Simulation summary

Crystal & Symmetry & Functional & Bulk modulus [GPa] \\
\hline
CaAu4Ag2 & I4/mmm & PET-OMAD-S (machine-learned potential) & 107 \\
Cs2InI5 & P4/mmm & LDA & 14 \\
TaZnAl$_{2}$ & I$\bar{4}$m2 & r2SCAN & 138 \\
Cd$_{3}$ZnTe$_{4}$ & R3m & SevenNet-l3i5 (machine-learned potential) & 36 \\